{"formula": "Mg₂Pd₃Ga₉", "sg": "C2/c, monoclinic", "xc": "r2SCAN meta-GGA", "states at the Fermi level [per eV per atom]": 0.29}
{"formula": "ordered In₀.₇₅Ga₀.₂₅", "sg": "P4/mmm, tetragonal", "xc": "r2SCAN meta-GGA", "states at the Fermi level [per eV per atom]": 0.44}
{"formula": "Sr₃Rh₂O₇", "sg": "I4/mmm, tetragonal", "xc": "r2SCAN meta-GGA", "states at the Fermi level [per eV per atom]": 0.39}
{"formula": "Y3Ni2Rh2Si4", "sg": "Immm", "xc": "r2SCAN meta-GGA", "states at the Fermi level [per eV per atom]": 0.42}
{"formula": "TiAgIn₂", "sg": "P4/mmm, tetragonal", "xc": "r2SCAN meta-GGA", "states at the Fermi level [per eV per atom]": 0.33}
{"formula": "Sc2Cu4Zn5", "sg": "Fmmm", "xc": "r2SCAN meta-GGA", "states at the Fermi level [per eV per atom]": 0.36}
{"formula": "Fe5GaP", "sg": "P4/mmm", "xc": "r2SCAN meta-GGA", "states at the Fermi level [per eV per atom]": 0.52}
{"formula": "Lu3Ir2Ge3", "sg": "Cmcm", "xc": "r2SCAN meta-GGA", "states at the Fermi level [per eV per atom]": 0.34}